{"formula": "one extra Ta atom in 7% F fluorosilicate glass (SiOF)", "case": "in charge state +1, mean value across supercells", "xc": "r²SCAN", "remark": "the glass is a bond-switching model", "Bader charge of tantalum (Ta) at the beginning of the diffusion hop [e]": 2.50, "total magnetic moment in the initial state of migration [Bohr magnetons]": 0.0, "d_NN(Ta) in the initial state of migration [Å]": 1.85, "E_strain of the glass (initial state of migration) [eV]": 15.21}